DFT results

Q: What does DFT (LDA) give for the (0 1 0) face of Hf4CN [Cmmm, No. 65] (15.1 Å film)?
A: The work function is 2.99 eV.

Task: estimate the B1WC result for AlLiO2 [I4_1/amd, No. 141].
Answer: computed widest gap near the Fermi level 7.848 eV and computed gap between filled and empty levels 7.848 eV

Q: What does r2SCAN+D3(BJ) give for a sheet of TaSn3S2Se6 [P2/m] (1 layer) (remark: doubtful)?
A: The work function is 5.43 eV.

Q: What does DFT-HSE06 give for a neutral Au antisite on the Al site (Au_Al) in AlAgAuY [F-43m, No. 216] (32-atom cell)?
A: The density of states within about 0.4 eV of the Fermi level is 0.332 states/eV per atom.

Task: estimate the mBEEF result for an Y dopant on a Nb site (Y_Nb) in rock-salt NbC (1 in 27).
Answer: density of states within about 0.4 eV of the Fermi level 0.346 states/eV per atom

Q: What does HISS give for the (10-10) face of MoZrN2 [P31m, No. 157] (10.6 Å film)?
A: The computed smallest direct gap is 0.221 eV.

Task: estimate the DFT-r2SCAN result for a neutral Cu vacancy (12-fold site) in Cu2Si [P-62m] (27-atom cell).
Answer: density of states within about 0.4 eV of the Fermi level 0.251 states/eV per atom

Task: estimate the r2SCAN+rVV10 result for the (11-20) face of AlGaP2 [R-3m, No. 166] (3.8 Å film).
Answer: ionization potential 5.27 eV